DFT results

formula; case; method; remark; ETS relative to the gas-phase reactant [eV]
reaction Mo(PhMe)2* → Mo(PhMe)* + PhMe* on Mo(110) precovered with 1.1 PhMe per nm²; periodic surface cell of 1.75 square nanometres; RPBE//rev-vdW-DF2; "the barrier may be far too high, as the path may not begin at the reactant's lowest pose; the path may rise further; any barrier to entering the layer is left out; only an estimate, as no saddle converged"; 1.43